Computed values

Compound  Symmetry  Case  Theory  Remark  Result
Al₂O₃ on (001)-oriented Si  -  Si atom (bonded to 4 Si at 2.35 to 2.37 Å; 4.1 Å from the defect's centre; 8.6 Å into the Si from the interface) at interstitial H (charge +1; 7.8 Å into the Si from the interface) in a stack  HSE06 ΔSCF  atoms' shifts narrowly missed their lab check; one small model of the interface; the frozen core made Si's shifts 12% too large in test molecules  core-level Si 2p binding-energy shift (relative to the same atom without the defect) 0.38 eV
tetragonal hafnium orthosilicate  I4₁/amd  Bi_Hf center, spin magnetic moments of 0 and 1 μB in charge states +1 and 0, respectively  r2SCAN  such values missed their lab check  relaxation energy (charge +1, from the geometry of charge 0) 0.85 eV; Huang Rhys factor (charge +1, from the geometry of charge 0) 14; effective phonon energy (charge +1, along the +1/0 configuration coordinate) 51 meV; relaxation energy (charge 0, from the geometry of charge +1) 0.98 eV; Huang Rhys factor (charge 0, from the geometry of charge +1) 16; effective phonon energy (charge 0, along the +1/0 configuration coordinate) 52 meV
amorphous Si₃₀B₈O₇₂ (borosilicate glass, 4 B : 15 Si)  -  one triplet O2 molecule, at one cell's bottleneck, in a ring of 6 Si, 2 B and 8 O atoms, centred 2.21 Å from the nearest atom of the undisturbed glass, closest contact O to O 2.47 Å  transition-state theory on r²SCAN+rVV10  not checked against measurements; the glass is a bond-switching model; the search can miss sites where the gas takes an electron or reacts; uncertain by an order of magnitude or more; a real film may be far more permeable  log10 of the permeability in mol/(m s Pa) (that cell's, dilute gas, 25 °C) -24.1; log10 of the permeability in mol/(m s Pa) (that cell's, dilute gas, 200 °C) -20.7; log10 of the permeability in mol/(m s Pa) (that cell's, dilute gas, 400 °C) -19.0; log10 of the permeability in mol/(m s Pa) (that cell's, dilute gas, 900 °C) -17.1
CCCHCHCC/Rh(100)  -  -  r²SCAN+rVV10//rev-vdW-DF2  the same calculation in rev-vdW-DF2 missed its lab check  formation energy (against CH4(g) and H2(g)) 6.49 eV
ligand-exchange pathway from HfF₄ + Ga(CH₃)₃ to Hf(CH₃)F₃ + Ga(CH₃)₂F in the gas phase  -  -  CCSD(T)//ωB97X-D3(BJ)  not checked against measurements  reaction enthalpy at 298 K 86.7 kJ/mol
reaction NiCp(NO)* → Ni(cyclo[CCHCHCHCH])(NO)* + H* on Ni-terminated δ-Ni2Si(100) (axes b < a < c) precovered with 13.4 Si per nm²  -  simulation cell of 1.05 nm² in the surface plane  r²SCAN+rVV10//rev-vdW-DF2  the same calculation in rev-vdW-DF2 missed its lab check on clean surfaces' barriers; an adsorbed state may be short-lived; the surface itself rearranges  activation barrier from the adsorbed reactant 1.89 eV
amorphous In-Ga oxide (In:Ga = 1:1)  -  O atom (neighbours Ga at 2.00 Å (which has 4 O), In at 2.15 Å (5 O), In at 2.24 Å (6 O), In at 2.39 Å (6 O); 2.19 Å from the defect) at an O vacancy (charge +2; the missing O was bonded to 1 In and 3 Ga; nearest metals Ga at 2.2 Å, Ga at 2.3 Å, Ga at 2.3 Å, In at 2.7 Å and Ga at 3.0 Å)  r²SCAN with half a core hole  such values missed their lab check; a learned potential made the glass  shift of the onset of the O K-edge absorption (relative to the same atom without the defect) 0.24 eV; shift of the centroid of the O K-edge absorption (relative to the same atom without the defect) -0.01 eV
zinc blende gallium(III) phosphide  -  V_Ga-V_P complex, charge state -2  r2SCAN  such values missed their lab check, which had only other elements; one k-point can split like atoms by about 0.3 eV  initial-state Ga 2p binding-energy shift from the perfect crystal (mean over 2 atoms 2.6 Å from the defect's centre) 0.09 eV; initial-state P 2p binding-energy shift from the perfect crystal (mean over 2 atoms 2.7 Å from the defect's centre) -1.41 eV; initial-state P 2p binding-energy shift from the perfect crystal (one atom 2.8 Å from the defect's centre) -1.45 eV; initial-state Ga 2p binding-energy shift from the perfect crystal (one atom 3.2 Å from the defect's centre) 0.36 eV; initial-state P 2p binding-energy shift from the perfect crystal (mean over 2 atoms 3.8 Å from the defect's centre) -0.42 eV; initial-state Ga 2p binding-energy shift from the perfect crystal (mean over 2 atoms 3.9 Å from the defect's centre) -0.78 eV
HfNI₃(ads) → HfNI₂(ads) + I(ads) on HfN(100) with mixed Hf/N termination  -  -  harmonic transition-state theory on RPBE//rev-vdW-DF2  the saddle has no imaginary mode on a rigid slab  log10 of the forward rate constant in s⁻¹ (200 °C) 9.7; log10 of the forward rate constant in s⁻¹ (300 °C) 10.1; log10 of the forward rate constant in s⁻¹ (400 °C) 10.5; log10 of the backward rate constant in s⁻¹ (300 °C, per site at unit coverages) 9.3
4H-carborundum  -  B_C-P_Si complex, 4H polytype, charge +1, spin 1/2, on the quasi-cubic site of C and the quasi-cubic site of Si, about C1 symmetry, nucleus: Si with 4 C at 1.88 to 1.91 Å, 4.78 Å from the atom with the most spin, mean of 2 alike  DD-PBE0 on HSE06 geometries  rough, as it's sensitive to the k-mesh; the isotropic part lacks core polarization  isotropic ²⁹Si hyperfine coupling a 9.36 MHz; axial ²⁹Si hyperfine coupling b (A∥ = a + 2b) -3.31 MHz
OsAl  Pm-3m  free-standing 0.57 nm diameter [111] nanowire, 10 atoms per repeat, as Al5Os5  r2SCAN  -  share of the bulk's bonds lost in the ideal cut (bonds of up to 3.12 Å) 46 %; share of undercoordinated atoms in the ideal cut 100 %
interstitial H₂ molecule in a-GaZnO with Ga:Zn = 1:5  -  averaged over sites bordering voids  HSE06 (relaxed in HSE06) + transition-state theory with r²SCAN prefactors  a learned potential made the glass; not checked against measurements  log10 of the lowest-barrier hop's rate per second (charge 0, H2 moves to another place, at 100 °C) 0.3; log10 of the lowest-barrier hop's rate per second (charge 0, H2 moves to another place, at 250 °C) 3.7; log10 of the lowest-barrier hop's rate per second (charge 0, H2 moves to another place, at 400 °C) 5.6
Si(SiH₃)(OH)₂-SiH₃ + HO₂⁻ reaction in water (Si–Si bond oxidation, silicon cluster model)  -  non-concerted oxidation, 1 mol dm⁻³ etchant, no further explicit water molecules  B3LYP-D4/C-PCM  this method missed its lab check; with so few waters the barrier may be far off  Gibbs energy rise at 25 °C (between the two points that set ωB97M-V's barrier) 37.3 kJ/mol
Ge dangling bond back-bonded to three Ge atoms near the HfO₂/Ge(001) interface  -  0.7 Å into the Ge from interface 2, the lower (001) face of Ge against HfO2, total charge 0, reaction: Ge-H + HF → Ge-F + H2  r²SCAN+rVV10  one path at one site in one model; an end point may not be fully relaxed; more than one step, with one saddle converged; the path dips below its start; HSE06 and r2SCAN have different tops; not checked against measurements  forward barrier 1.38 eV
α-Al2O3  R-3c  N on O's site next to Zn on Al's site, charge +1, spin 1/2, about C1 symmetry, nucleus: Zn with 4 O at 1.84 to 2.01 Å and 1 N at 2.22 Å, part of the defect, 2.22 Å from the atom with the most spin  DD-PBE0 on HSE06 geometries  this charge is never the stable one; the isotropic part lacks core polarization  isotropic ⁶⁷Zn hyperfine coupling a -17.0 MHz; axial ⁶⁷Zn hyperfine coupling b (A∥ = a + 2b) -2.64 MHz
bare C54-TiSi2(001)  -  Ti atom (bonded to 4 N, and to 2 Si of the surface) of intact adsorbed Ti(NMe2)4, coverage 0.64 per nm²  RPBE ΔSCF on r²SCAN+rVV10 geometries  not checked against measurements; the thin slab distorts; the surface is metastable, as it has a lower form; partly dissociated, with a bond stretched by over 18%; less sure for a transition metal in a compound  core-level Ti 2p3/2 binding-energy shift (relative to Ti bonded to 4 N in gaseous Ti(NMe2)4, after adding the adsorbate-free surface's work function) -1.75 eV
Hf(OH)₃–OHf(OH)₃ + H₃O⁺(aq) (Hf–O acid hydrolysis, HfO₂ cluster model)  -  4 additional explicit water molecules, 1 M etchant, hydrolysis  PBE0-D3(BJ)/SMD//B3LYP-D4  this method missed its lab check; the change with temperature is unreliable; the metal has fewer neighbors than in many solids, so may react far more easily than its film; the metal may hold too few waters; ωB97M-V's barriers on metals are below measured ones; forms with a further bridge, which can be much lower, were left out  log10 of the Eyring rate per bond in s⁻¹ (80 °C, 1 mol/L of etchant) 5.0; log10 of the Eyring rate per bond in s⁻¹ (160 °C, 1 mol/L of etchant) 6.4
rutile stannic oxide  -  Co_Sn center, total magnetization (μB): 1 for q = 0, 2 for q = -1, metastable minimum for q = -1  DD-r²SCAN + one-dimensional multiphonon theory with HSE06 coupling  a lower electronic state was found; other routes probably dominate; such values missed their lab check badly, and real capture can be far faster  direct multiphonon capture cross-section at 300 K (hole capture at charge -1) 2.8e-20 cm²
beta-Ga2O3  C2/m  Si on O's site, threefold (two tetrahedral Ga neighbors) O site, neutral, Si relaxed off the site, 1e20 defects/cm³  HSE06 (partly with r²SCAN force constants) + T-matrix and Boltzmann transport  the same calculation in r2SCAN missed its lab check  mean phonon-defect scattering rate from the mass change alone (1.5 THz) 0.011 ns⁻¹; mean phonon-defect scattering rate from the mass change alone (2 THz) 0.042 ns⁻¹; mean phonon-defect scattering rate from the mass change alone (3 THz) 0.18 ns⁻¹; mean phonon-defect scattering rate from the mass change alone (4 THz) 0.67 ns⁻¹; mean phonon-defect scattering rate from the mass change alone (6 THz) 17 ns⁻¹
bixbyite indium sesquioxide  Ia3̄  Ga_In-N_O complex, charge 0, spin 1/2, on the In site with 6 O at a mean 2.19 Å, about C1 symmetry, nucleus: O with 4 In at 2.15 to 2.22 Å, 2.88 Å from the atom with the most spin  HSE06  -  isotropic ¹⁷O hyperfine coupling a -8.09 MHz; axial ¹⁷O hyperfine coupling b (A∥ = a + 2b) -5.19 MHz; quadrupole coupling eQVzz/h of ¹⁷O 1.16 MHz; field-gradient asymmetry η 0.12; net spin on the atom (in its Voronoi cell) 0.028 electrons; net s spin on the atom (in its PAW sphere) 0.001 electrons
reaction AlH(CH3)2* → AlH(CH3)* + CH3* on Al/Ni-terminated NiAl(110) precovered with 2.4 dmap per nm²  -  1.64 nm² cell, dmap: 1-dimethylamino-2-propoxide  rev-vdW-DF2  this method missed its lab check on clean surfaces' barriers; the layer rearranges into a lower form than its reference; the layer has a lower arrangement that the search missed  reverse activation barrier from the separately adsorbed products 1.05 eV
amorphous In-Ga-Zn-O (In:Ga:Zn = 10:1:1)  -  O atom (bonded to 4 In; 2.69 Å from the defect) at an O vacancy holding one H (charge -1; as H on metal; the missing O was bonded to 4 In; nearest metals In at 2.0 Å, In at 2.4 Å, Zn at 2.6 Å, In at 2.8 Å and In at 2.8 Å)  r2SCAN  such values missed their lab check; a learned potential made the glass; it may ionize in a larger cell; metals trap two of the electrons, and in HSE06 such forms are almost never as stable as charge +1; includes a lasting rearrangement of the glass; the sign means little, as η is near 1  quadrupole coupling C_Q of ¹⁷O -1.90 MHz; field-gradient asymmetry η 0.94
amorphous In-Ga-Zn-O (In:Ga:Zn = 2:1:3)  -  O atom (bonded to 2 In and 1 Ga; 2.96 Å from the defect) at interstitial H (charge -1; as H on metal; nearest metals Zn at 1.7 Å, In at 1.9 Å, Zn at 2.9 Å, Zn at 3.4 Å and Ga at 3.5 Å)  r2SCAN  not checked against measurements; a learned potential made the glass; usually not the lowest form at this charge; includes a lasting rearrangement of the glass; without the cell's charged background, about 0.2 eV higher per unit of positive charge; with the core hole its sign may differ  initial-state O 1s binding-energy shift (relative to its element's mean in the defect-free film) -0.46 eV; initial-state O 1s binding-energy shift (relative to the same atom without the defect) 0.16 eV
reaction HCOOH* → CHOH* + O* on Ru(0001) precovered with 0.6 p-cymene per nm²  -  1.59 nm² cell, cymene: p-cymene  rev-vdW-DF2  this method missed its lab check on clean surfaces' barriers; any barrier to entering the layer is left out  energy of the transition state relative to the gas-phase reactant -0.29 eV